Zr-W compound ZrW2 in P63/mmc by HSE06 -> computed bandgap energy 0.00 eV [experimental value: ZrW2 (Fd-3m): band gap 0 eV (a metal, no gap)]
NaKTeBr6 in P312, (11-20) surface plane, 14.7 Å film by HISS -> electron affinity (EA) 4.63 eV